PBEsol ΔSCF on r2SCAN+rVV10 geometries gives a C atom (bonded to 3 H and N; one of 8 alike) of intact adsorbed Hf(NMe2)4 on Mo(110), with half a layer of O in threefold hollows (2×1) (coverage 0.89 per nm²) (remark: not checked against measurements; partly dissociated, with a bond stretched by over 18%; at best metastable, as a reacted form is lower; the hole is probably overscreened in this small cell; a charge-transfer final state, so the main line may lie higher) a work-function-corrected C 1s BE shift (adsorbate-free surface Φ added) relative to C bonded to 3 H and N in gas-phase TDMAHf of 0.32 eV.
r2SCAN ΔSCF on r2SCAN+rVV10 geometries gives a C atom (in C5HF6O2; bonded to O and 2 C; one of 2 alike) of reacted hexafluoroacetylacetone (enol) (split into C5HF6O2 (on Hf) and H (on O)) on hydroxylated m-HfO<sub>2</sub>(-111) slab with 2.3 singly coordinated and 2.3 bridge-bonded OH groups per nm² of surface (coverage 0.76 × 10¹⁴ cm⁻²) (remark: not checked against measurements; other products may be lower; less sure, as electrons probably drifted into a level that the hole pulls down) a C 1s BE shift from the C site in an isolated Hhfac molecule coordinated to O and 2 C (adjacent non-hydrogen atoms at 1.23, 1.43 and 1.54 Å) of -1.65 eV and a final-state (screening) part of the C 1s shift (relative to C bonded to O and 2 C in gaseous Hhfac, 1.23, 1.43 and 1.54 Å from its heavy neighbours) of -1.51 eV.
r2SCAN ΔSCF on r2SCAN+rVV10 geometries gives a C atom (in C2H6N; bonded to 3 H and N; one of 2 alike) of reacted Sn(NMe2)4 (split into C6H18N3Sn (on Ru) and C2H6N (on Ru)) on clean (0001) surface of ruthenium (coverage 0.99 × 10¹⁴ cm⁻²) (remark: not checked against measurements; other products may be lower) a vacuum-referenced C 1s binding-energy shift (using the adsorbate-free surface work function) relative to C bonded to 3 H and N in gaseous Sn(NMe2)4 of -0.70 eV, a C 1s initial-state CLS (vs. C bonded to 3 H and N in gas-phase TDMASn, adsorbate-free surface work function added) of 1.84 eV and a final-state (screening) part of the C 1s shift (relative to C bonded to 3 H and N in gaseous Sn(NMe2)4, after adding the adsorbate-free surface's work function) of -2.54 eV.
RPBE ΔSCF on r2SCAN+rVV10 geometries predicts that a C atom (in CF; bonded to F, and to 2 Si and 2 Co of the surface) of reacted CF2 (split into CF (on Co and Si) and F (on Si)) on clean Si-Co-Si trilayer-terminated CoSi<sub>2</sub>(111) (coverage 0.91 × 10¹⁴ cm⁻²) (remark: not checked against measurements; other products may be lower) has a work-function-corrected C 1s binding energy shift vs. C with 2 bonded F neighbours in CF<sub>2</sub> vapour (Φ of the adsorbate-free surface added) of -8.13 eV.
PBEsol ΔSCF on r2SCAN+rVV10 geometries predicts that a C atom (in CH3; bonded to 3 H, and to Si of the surface) of reacted AlMe3 (split into C2H6Al (on O) and CH3 (on Si)) on amorphous SiO2 with 4.1 OH per nm² (coverage 0.69 per nm²) (remark: not checked against measurements; one small patch, and a learned potential made the glass; the surface is metastable, as it has a lower form; other products may be lower) has a C 1s photoelectron binding-energy shift ΔE<sub>b</sub>, taking C bonded to 3 H and Al in gaseous (CH3)3Al as zero of 1.05 eV.
HSE06 ΔSCF on r2SCAN+rVV10 geometries gives a C atom (in C7H14HfN3; bonded to H, 2 C and Hf; one of 5 alike) of the adsorbed product of the step N-Hf(C5H5)(NMe2)2* + N2H4 → N-Hf(C5H5)(NMe2)(NHNH2)* + HNMe2 (earlier: HfCp(NMe2)3 binds at N-H and loses NMe2 as HNMe2) on β-Si<sub>3</sub>N<sub>4</sub> (0001) with surface densities of 6.0 nm⁻² for NH<sub>2</sub> and 6.0 nm⁻² for NH (coverage 0.67 × 10¹⁴ cm⁻²) (remark: not checked against measurements; the product may have lower forms) a C 1s core-level shift with respect to C bound to H, 2 C and Hf in gas-phase CpHf(NMe2)3 of -0.87 eV.
RPBE ΔSCF on r2SCAN+rVV10 geometries gives a C atom (in C10H28N5Ta; bonded to N, and to 3 Ir of the surface) of reacted Ta(NMe2)5 (split into C10H28N5Ta (on Ir and O) and 2 × H (on Ir)) on Ir(111), with a quarter layer of O in fcc hollows (2×2) (coverage 0.98 per nm²) (remark: not checked against measurements; other products may be lower) a C 1s BE shift (adsorbate-free surface WF added, ref. C bonded to 3 H and N in PDMAT gas) of -0.38 eV.
RPBE ΔSCF on r2SCAN+rVV10 geometries predicts that a C atom (bonded to H, 2 C and Hf) of intact adsorbed HfCp(NMe2)3 on clean RuAl(110) surface (coverage 1.00 × 10¹⁴ cm⁻²) (remark: not checked against measurements; partly dissociated, with a bond stretched by over 18%; at best metastable, as a reacted form is lower) has a core-level C 1s binding-energy shift (relative to C bonded to H, 2 C and Hf in gaseous HfCp(NMe2)3, after adding the adsorbate-free surface's work function) of -1.67 eV.
r2SCAN ΔSCF on r2SCAN+rVV10 geometries gives a C atom (in C2H5O; bonded to 2 H, O and C) of reacted MeCHO (turned into C2H5O (with H from the slab, on Si)) on Si0.5Ge0.5(100)-(2×1), with one H on each dimer atom (coverage 0.82 per nm²) (remark: not checked against measurements; one random arrangement of the alloy; other products may be lower) a core-level C 1s binding-energy shift (relative to C bonded to H, O and C in gaseous MeCHO) of -3.20 eV, an initial-state part of the C 1s shift (relative to C bonded to H, O and C in gaseous MeCHO) of -0.82 eV and a final-state (screening) part of the C 1s shift (relative to C bonded to H, O and C in gaseous MeCHO) of -2.38 eV.
RPBE ΔSCF on r2SCAN+rVV10 geometries gives a C atom (in C4H4S; bonded to H and C, and to 2 Rh of the surface) of reacted thiophene (rearranged) on clean (111) surface of rhodium (coverage 1.01 × 10¹⁴ cm⁻²) (remark: not checked against measurements; other products may be lower) a core-level C 1s binding-energy shift (relative to C bonded to H, C and S in gaseous thiophene, after adding the adsorbate-free surface's work function) of -2.09 eV.
r2SCAN ΔSCF on r2SCAN+rVV10 geometries gives a C atom (bonded to 3 H and N; one of 2 alike) of intact adsorbed SiMe3(NMe2) on amorphous Al<sub>2</sub>O<sub>3</sub> with 7.2 F atoms/nm² (coverage 0.90 × 10¹⁴ cm⁻²) (remark: not checked against measurements; one small patch, and a learned potential made the glass; the surface is metastable, as it has a lower form; a bond of the surface opens) a binding-energy offset of the C 1s XPS peak from that of C bonded to 3 H and one N in gas-phase N-(trimethylsilyl)dimethylamine of 0.92 eV, an initial-state term of the carbon 1s core-level shift (CLS), taking carbon bonded to 3 H and N in an isolated (CH₃)₃SiN(CH₃)₂ molecule as zero of 1.79 eV and a relaxation contribution to the C 1s XPS chemical shift (referenced to C with 3 H and one N as bonded neighbors in TMSDMA vapor) of -0.87 eV.
HSE06 ΔSCF on r2SCAN+rVV10 geometries predicts that a C atom (in CHO2; bonded to H and 2 O) of reacted HCOOH (split into CHO2 (on Mg) and H (on O)) on bare MgO(100) (coverage 0.71 per nm²) (remark: not checked against measurements; other products may be lower; less sure, as electrons probably drifted into a level that the hole pulls down) has a ΔBE(C 1s) vs. C bonded to H and 2 O in HCOOH(g) of -2.81 eV.